[r²SCAN] Sc3Zr2N4 in R-3m: ΔEf = -1.87 eV/atom